Computed values

anatase TiO2 [I41/amd], Ni on Ti's site, charge -1, spin 1/2, about D2d symmetry, nucleus: Ti with 6 O at 1.93 to 2.03 Å, 2.99 Å from the atom with the most spin, mean of 4 alike; HSE06 (remark: hardly checked against measurements for such a metal); isotropic hyperfine parameter a for ⁴⁷Ti: 0.34 MHz; ⁴⁷Ti anisotropic hyperfine coupling b (A∥ = a + 2b): -0.20 MHz